First-principles data

Crystal, Case, Theory, Remark, TS energy relative to separated reactants [eV], Activation energy from the adsorbed state [eV], "Shift of the transition-state energy by the inhibitor, inhibited less uninhibited surface, each at its best site [eV]", "Reaction energy with the products still adsorbed, referenced to the separated reactants [eV]"
"amorphous SiO₂ with a methylated surface, used as a model of SiOCH, having 2.8 Si-CH₃ and 1.4 OH per square nanometer", "reaction O-H* + Ru(tmm)(CO)3 → O-Ru(CO)3(tmm·H)* (Ru(tmm)(CO)3 = tricarbonyl(trimethylenemethane)ruthenium) at a full inhibitor layer of pivalic acid (bound by tBuCOOH + OH* → C5H9O2* + H2O; 0.7 per nm²), A = 1.45 nm² per cell", r²SCAN+rVV10, not checked against measurements; one patch of a glass that a learned potential made; the slab may have a lower form, 0.94, 1.49, 0.48, -0.12